First-principles data

AM05 gives hexagonal AlAuHf [P63/mmc, no. 194] a density of states N(E) averaged over approximately EF ± 0.2 eV of 0.733 states/eV per atom.
evGW0@PBEsol predicts that 2H-WTe2 (+2.4% (0001) biaxial strain) has a calculated band-gap energy of 0.8 eV. Experimentally, WTe2 (1T', 6-layer polytype) has a band gap of 0.06 eV (quantum spin Hall monolayer on bilayer graphene/6H-SiC, ARPES).
DFT-PBEsol gives trigonal GaZn2Ti3 [P-3m1, no. 164] (cell parameters taken from Sc3Zn2Ga) a calculated band-gap energy of 0.0 eV.
PBEsol+D3 predicts that trigonal ordered InP0.75As0.25 [P3m1, no. 156] has an effective mass of electrons of 0.04 m_0.